{"formula": "Ga4Al3InAs6Sb2", "sg": "Cm", "xc": "HSE06", "remark": "doubtful: it includes the strain energy of another functional's geometry", "energy of mixing ΔE_mix (reference states: Ga2Al2As3Sb and Ga2In2As3Sb, both in space group Cmm2) [meV per atom]": 5.785}